Formula; Space group; System; Functional; Remark; Result
tetragonal Rb2NaMnF6; I4/mmm, #139; Co atom occupying a Mn lattice site (CoMn), 1 in 4; r2SCAN+rVV10; doubtful: the moment doesn't fit the electron count, so bands are partly filled on this k-mesh; "net spin magnetisation per cell 15.19 μB; largest local magnetic moment (spin contribution) 3.342 μB"
double perovskite Ba2YSbO6; Fm-3m, #225; Sn atom occupying a Sb lattice site (SnSb), 1 in 4; r2SCAN+rVV10; doubtful; "net spin magnetisation per cell 0.330 μB; largest local magnetic moment (spin contribution) 0.030 μB"
rhombohedral Cd2SnSiO6; R3, #146; Al atom occupying a Sn lattice site (AlSn), 1 in 4; LDA; -; "net spin magnetisation per cell 1 μB; largest local magnetic moment (spin contribution) 0.084 μB"
ilmenite-type magnesium metagermanate; -; As atom occupying a Ge lattice site (AsGe), 1 in 8; PBEsol; -; "net spin magnetisation per cell 0.995 μB; largest local magnetic moment (spin contribution) 0.182 μB"
tetragonal KNaCdSnS4; I-4, #82; Au atom occupying a Cd lattice site (AuCd), 1 in 4; PBEsol+SOC; -; "net spin magnetisation per cell 0.991 μB; largest local magnetic moment (spin contribution) 0.288 μB; max. abs. orbital moment on a single atom 0.164 μB"
BiB2O4F; P32; Zn substituting for B (next to 1 F and 3 O), 1 in 6; TM; -; "net spin magnetisation per cell 1 μB; largest local magnetic moment (spin contribution) 0.477 μB"
InSbGeTe4; -; Ni substituting for In in a sheet, 1 in 4; PBEsol; doubtful; net spin magnetisation per cell 0.985 μB
ZnO; F-43m; Fe substituting for Zn, 1 in 16; optB88-vdW; doubtful: the moment doesn't fit the electron count, so bands are partly filled on this k-mesh; "net spin magnetisation per cell 4.407 μB; largest local magnetic moment (spin contribution) 3.629 μB"
orthorhombic barium disilicide; Pnma, #62; F atom occupying a Si lattice site (FSi) (site 2 of 3), 1 in 16; LDA; -; "net spin magnetisation per cell 0.959 μB; largest local magnetic moment (spin contribution) 0.098 μB"
monoclinic Ga2AlN3; Pm, #6; neutral N-site vacancy (VN) (site 4 of 6), 48-atom cell; PBEsol; doubtful: the moment doesn't fit the electron count, so bands are partly filled on this k-mesh; "net spin magnetisation per cell 0.703 μB; largest local magnetic moment (spin contribution) 0.059 μB"
monoclinic SnSi2N4; Pm, #6; Cr atom occupying a Si lattice site (CrSi) (site 3 of 4), 1 in 8; PBEsol; -; net spin magnetisation per cell 2 μB
tetragonal Rb2NiBr4Cl2; I4/mmm, #139; neutral native Ni interstitial (Ni(i)), 36-atom cell; SOGGA; doubtful: the moment doesn't fit the electron count, so bands are partly filled on this k-mesh; "net spin magnetisation per cell 0.711 μB; largest local magnetic moment (spin contribution) 0.626 μB"
hexagonal KCuTe; P6_3/mmc, #194; neutral Cu-site vacancy (VCu), 24-atom cell; PBEsol; doubtful; "net spin magnetisation per cell 0.131 μB; largest local magnetic moment (spin contribution) 0.014 μB"
tetragonal Sr2MnS2F2; P-4m2, #115; neutral Sr-site vacancy (VSr), 28-atom cell; r²SCAN; doubtful; "net spin magnetisation per cell 0.139 μB; largest local magnetic moment (spin contribution) 3.769 μB"
trigonal Rb3NaW2O8; P-3m1, #164; Cl atom occupying an O lattice site (ClO) (2-fold site), 1 in 24; r2SCAN+rVV10; -; net spin magnetisation per cell 1 μB
triclinic Ba2LaRuO6; P-1, #2; Ra atom occupying a La lattice site (RaLa), 1 in 4; N12; not the ground state; net spin magnetisation per cell 11 μB
BaP2O4H4; Ccce; neutral H interstitial, 44-atom cell; r2SCAN+rVV10; -; "net spin magnetisation per cell 1 μB; largest local magnetic moment (spin contribution) 0.101 μB"
tetragonal CaAg2O4; I4_1/a, #88; Pd atom occupying an Ag lattice site (PdAg), 1 in 8; AM05; -; "net spin magnetisation per cell 1 μB; largest local magnetic moment (spin contribution) 0.408 μB"
orthorhombic InAlPSb; Pmm2, #25; Cd atom occupying an In lattice site (CdIn) (site 3 of 3), 1 in 6; PBEsol; doubtful; "net spin magnetisation per cell 0.128 μB; largest local magnetic moment (spin contribution) 0.021 μB"
natisite-type Na2TiGeO5; -; neutral Ti-site vacancy (VTi), 36-atom cell; PBEsol; -; "net spin magnetisation per cell 4 μB; largest local magnetic moment (spin contribution) 1.220 μB"
trigonal W2Mo2S5Te3; P3m1, #156; Sc atom occupying a W lattice site (ScW) (next to 6 S), 1 in 6; PBEsol; doubtful; "net spin magnetisation per cell 0.000 μB; largest local magnetic moment (spin contribution) 0.000 μB"
orthorhombic Nb2Tl5S4Cl9; Immm, #71; Cd atom occupying a Tl lattice site (CdTl) (6-fold site), 1 in 10; HSE06; doubtful; net spin magnetisation per cell 1 μB
monoclinic Al2Te5; C2/m, #12; Ge atom occupying an Al lattice site (GeAl), 1 in 10; TASK; -; "net spin magnetisation per cell 0.986 μB; largest local magnetic moment (spin contribution) 0.170 μB"
rhombohedral magnesium selenide; R3m, #160; I atom occupying a Se lattice site (ISe) (site 3 of 3), 1 in 12; LDA; doubtful; "net spin magnetisation per cell 0.000 μB; largest local magnetic moment (spin contribution) 0.000 μB"
ilmenite-type zinc metagermanate; -; Rh atom occupying a Zn lattice site (RhZn), 1 in 8; r²SCAN; -; "net spin magnetisation per cell 1 μB; largest local magnetic moment (spin contribution) 0.778 μB"
Ruddlesden-Popper Ba2ZrO4; -; Zn atom occupying a Zr lattice site (ZnZr), 1 in 5; r2SCAN+D3(BJ)-ATM; -; "net spin magnetisation per cell 2 μB; largest local magnetic moment (spin contribution) 0.404 μB"
orthorhombic calcium orthostannate; Pbam, #55; C atom occupying an O lattice site (CO) (5-fold site), 1 in 32; MS2; -; "net spin magnetisation per cell 2 μB; largest local magnetic moment (spin contribution) 0.782 μB"
cubic CrAl; Fd-3m, #227; Mn atom occupying a Cr lattice site (MnCr), 1 in 16; HSE06; doubtful; "net spin magnetisation per cell 0.250 μB; largest local magnetic moment (spin contribution) 3.804 μB"
rhombohedral MgNiO3; R-3, #148; neutral H at an interstitial site (H(i)), 40-atom cell; PBEsol+U; -; "net spin magnetisation per cell 1 μB; largest local magnetic moment (spin contribution) 1.053 μB"
triclinic Mo2SSeTe2; P1, #1; P atom occupying a Se lattice site (PSe), 1 in 6; LDA; doubtful; "net spin magnetisation per cell 0.000 μB; largest local magnetic moment (spin contribution) 0.000 μB"
AgCrTiS4; P2/m; neutral Cr-on-Ti antisite, 28-atom cell; r2SCAN+rVV10; -; "net spin magnetisation per cell 14.05 μB; largest local magnetic moment (spin contribution) 2.791 μB"
monoclinic LiSr2Fe2N3; C2/c, #15; neutral N-site vacancy (VN) (6-fold site), 32-atom cell; HSE06; -; "net spin magnetisation per cell 0.999 μB; largest local magnetic moment (spin contribution) 2.995 μB"